Ba2NbN3(010) surface (C2/c), 2 Ba termination above 2 N, 2 Ba and 2 N, from the bulk band edges / r²SCAN / E_vac − E_CBM: -0.01 eV